Pca21 ZrO₂ with N replacing 1.56% of the anions and Cl replacing 1.56% of the anions, mechanically free Zr₃₂O₆₂NCl cell, single-domain switching by way of Pbcm, oxygen traversing the cation layers by LDA (remark: not checked against measurements) -> ΔEsw (switching barrier) 120.4 meV per formula unit, energy of the polarization-reversed state with respect to the starting state, for a fixed dopant arrangement 4.2 meV per formula unit, spontaneous polarization Ps (half the switched charge along c) 63.9 μC cm⁻²